First-principles data

## rock-salt TiN
v2-sregTM results
calculated electronic band gap: 0.00 eV
expt.: band gap = 0 eV (rock-salt (B1), a metal, no gap)